[HLE16] PtPdRb₄Se₄ in No. 12: m_e* = 0.87 m_e
[DFT-PBEsol] AlIn₅P₃As₃ in No. 156: m_e* = 0.03 m_e
[MACE-MPA-0 (machine-learned potential)] AlRh₂Mo in No. 139: lowest q = 0 optical phonon frequency ν_opt (minus sign if imaginary) = 54.22 cm^-1
[DFT-PBEsol] Ga₂ZnPdLa in No. 119: bulk modulus B = 96 GPa